Computed values

According to r2SCAN + defect scattering theory, an oxygen interstitial in Al3Ir (P63/mmc) (remark: not checked against measurements; the lattice has imaginary phonons in one or more functionals) has an orientationally averaged specific residual resistivity (dilute limit) of 18.3 μΩ cm per at.%, a dilute-limit defect resistivity per at.% for current along a of 16.4 μΩ cm per at.% and a c-axis residual resistivity per atomic percent in the dilute limit of 22.1 μΩ cm per at.%.

At the DLPNO-CCSD(T)/CBS//B3LYP-D4 plus ωB97M-V/SMD solvation with no outer waters level, the reaction [Ru(H2O)6]²⁺ + C2H4NO2⁻ ⇌ [Ru(C2H4NO2)(H2O)4]⁺ + 2 H2O in aqueous solution (ligand, in any protonation state: glycinate) (remark: the same calculation in ωB97M-V/SMD missed its lab check; the method's mean absolute error on like measurements is 9.5 log units) shows a common logarithm of the equilibrium binding constant at 25 °C of 20.7.